Crystal	Space group	System	Functional	Remark	Isotropic ²⁷Al hyperfine coupling a [MHz]	Axial ²⁷Al hyperfine coupling b (A∥ = a + 2b) [MHz]
w-aluminium nitride	-	Ti–Y defect pair (TiAl–YAl), charge -1, spin 1, about Cs symmetry, nucleus: Al with 4 N at 1.81 to 1.92 Å, 3.32 Å from the atom with the most spin, mean of 2 alike	hybrid DFT (HSE06)	the isotropic part lacks core polarization	8.82	0.64
alpha-aluminum(III) oxide	R$\bar{3}$c	C–Mg defect pair (CO–MgAl), charge 0, spin 1/2, about C1 symmetry, nucleus: Al with 5 O at 1.87 to 1.98 Å and 1 C at 1.94 Å, 1.94 Å from the atom with the most spin	hybrid DFT (HSE06)	the isotropic part lacks core polarization	-38.1	-0.47